Simulation summary

O2S2Sb4SeTe (space group Cm, #8) | HSE06+D3(BJ) | bulk modulus B_0 35 GPa